DFT results

r²SCAN+D3(BJ)-ATM run on Al4N3P (space group Cm, #8) finished: direction-averaged hole mass m_h (harmonic mean) = 0.398 m_e
GGA-PBEsol run on Na2HOBr (space group P2_1/m, #11) (remark: doubtful) finished: direction-averaged hole mass m_h (harmonic mean) = 0.893 m_e
r²SCAN+D3(BJ)-ATM run on Sn2SiGeO8 (space group I-4m2) finished: direction-averaged hole mass m_h (harmonic mean) = 2.723 m_e
LAK run on BaSbO3 (space group R-3, #148) (remark: doubtful) finished: direction-averaged hole mass m_h (harmonic mean) = 0.684 m_e
PBEsol+U run on magnesium cadmium zinc telluride (Mg2CdZnTe4) (space group P-42m, #111) finished: direction-averaged hole mass m_h (harmonic mean) = 0.376 m_e, G_VRH = 14.27 GPa, Hill Young's modulus E_H = 38.29 GPa, C11 = 52.12 GPa, C12 = 34.70 GPa
DFT-LDA run on ordered Bi2Te0.5Se2.5 (space group Cm, #8) (remark: doubtful: the gap is so narrow that the bands may be inverted) finished: direction-averaged hole mass m_h (harmonic mean) = 0.292 m_e
DFT-LDA run on Al3As2Sb (space group I-4m2) finished: direction-averaged hole mass m_h (harmonic mean) = 0.213 m_e
mBJ run on Cd3Mg3Se5Te (space group P3m1, #156) finished: direction-averaged hole mass m_h (harmonic mean) = 0.457 m_e